Simulation summary

Compound & Space group & Case & Functional & Computed band gap [eV] \\
\hline
LuYSc$_2$O$_6$ & Imm2, no. 44 & - & B3LYP+D3(BJ)-ATM & 5.39 \\
Y2InGaO6 & P-6m2 & at 12 GPa & HSE06@PBE & 4.28 \\
ordered ZnS$_{0.5}$Se$_{0.5}$ & Pmn2$_1$, no. 31 & - & GLLB-SC & 2.74 \\
H$_2$ZrTeO$_6$ & R$\bar{3}$, no. 148 & at 16 GPa & RPBE & 3.03 \\